First-principles data

According to r2SCAN meta-GGA, the Σ51 (551)[1-10] symmetric tilt grain boundary in fcc Cu (pulled along its normal at 0 K with the lateral lattice held, 48-site bicrystal 2.5 Å across at its narrowest with boundaries 12 Å apart) (remark: not checked against measurements; the boundary rearranged before its highest stress) has a change in the ideal tensile strength from the perfect crystal's (that being pulled the same way in its smallest cell) of -12.0 %.
According to RPBE, the (112̄2)/[11̄00] STGB of close-packed hexagonal Ru (pulled along its normal at 0 K with the lateral lattice held, 44-site bicrystal 4.7 Å across at its narrowest with boundaries 13 Å apart) (remark: not checked against measurements; the boundary gave way in part first, so it may depend much on the loading steps) has a change in the ideal tensile strength from the perfect crystal's (that being pulled the same way in its smallest cell) of -21.1 %.